Simulation summary

| Crystal | Symmetry | Case | Method | Calculated electronic band gap [eV] |
|---|---|---|---|---|
| SrVSbO6 | No. 8 | - | HSE06 | 3.31 |
| FeCoNi3Pt3 | No. 12 | - | rVV10 | 0.00 |
| Sc3InN4 | No. 59 | (010) surface, 11.3 Å thin film | HSE12 | 2.11 |
| antifluorite lithium sulphide | - | (110) surface, 10.1 Å thin film | r2SCAN | 3.99 |
| Cs2GeBr6 | No. 225 | (110) surface, 15.1 Å thin film | HISS+SOC | 2.56 |
| CaMgAgGa | F-43m | - | r²SCAN+SOC | 0.00 |
| SnPb2Ge2Si | No. 8 | - | TASK | 0.00 |
| VPdS2 | No. 187 | - | HSE06 | 0.00 |